Computed values

r2SCAN+rVV10 predicts that the (10-10) surface of La3CrAl3Ge2 (P-62m) (12.4 Å film) has a DOS within ~0.2 eV of E_F of 0.319 states/eV per atom, a spin polarization near E_F of 1.73 % and a highest spin magnetic moment among all atomic sites of 3.582 Bohr magnetons. HISS gives the (110) surface of CoPtNi3 (I4mm) (5.5 Å film) a calculated energy gap of 0.0 eV. PET-OMAD-S (machine-learned potential) gives VPd12 (Im-3) a bulk modulus B_0 of 176 GPa. PBEsol predicts that the As2Ca2Pt(110) surface (C2/m, no. 12) (7.9 Å film) has a work function of 4.1 eV. HSE03 gives the (100) surface of Cd2OSe (Pnma) (6.0 Å film) a valence band maximum below the vacuum level of 5.3 eV. r²SCAN predicts that a substitutional Zn atom in body-centered cubic Au (1 in 54) has a lattice constant a of 3.272 angstrom, an average distance from the impurity site to the 8 nearest atoms of 2.734 angstrom and a relative variation of the volume per atom of -0.476 %. r2SCAN+SOC predicts that the (10-10) surface of Mg2Au4CuSn (R-3m) (5.3 Å film) (remark: doubtful: it includes the strain energy of another functional's geometry) has a surface energy per unit area of 0.8 J/m^2. r²SCAN gives Pt8Zn4Si3Ge (Cm) a mass density of 12.81 g cm⁻³, a mean nearest-neighbor separation of 2.463 angstrom, a lattice constant a of 10.97 angstrom, a b-axis length of 7.237 angstrom, a unit-cell parameter c of 8.476 angstrom and a conventional unit cell angle β of 130.3 °. PET-OMat-S (machine-learned potential) gives the MgS(10-10) surface (P63mc, no. 186) (10.4 Å film) a surface energy per unit area of 0.8 J/m^2. PBEsol predicts that FeGaMn (I4mm, no. 107) has a longitudinal wave velocity of the polycrystalline aggregate of 6.395 km/s, a speed of sound (shear waves, polycrystal) of 3.696 km/s and a θ_D from the mean sound velocity of 544.6 K. r2SCAN+rVV10 gives Cl5CrFLa (I4mm, no. 107) (remark: doubtful: the cell and its end members may not have kept one structure) a mixing energy relative to LaCrF6 and LaCrCl6 in the Fm-3m structure of 3.106 meV per atom. HSE06 gives the AlCr4Nb5(101) surface (P4/mmm, no. 123) (12.2 Å film) a work function of 4.0 eV. AM05 gives a neutral Cu vacancy in CdCu2S3SeSn (Cm, no. 8) (32-atom cell, from the pure elements) (remark: doubtful: it includes the strain energy of another functional's geometry) a formation enthalpy of 0.7 eV. PET-OMat-S (machine-learned potential) predicts that Co substituting for vanadium (12-fold site) in B2V3 (P4/mbm, no. 127) (1 in 18) has an energy of substitution of 0.4 eV. MVS predicts that Ir substituting for Co in CoNiTiZn (F-43m, no. 216) (1 in 8) (remark: doubtful) has a total magnetic moment per cell of 7.981 Bohr magnetons and a highest spin magnetic moment among all atomic sites of 1.112 Bohr magnetons. r2SCAN+D3(BJ) predicts that an isolated sheet of BiSiTe3 (R-3, no. 148) (2 layers) has a valence band maximum below the vacuum level of 5.3 eV.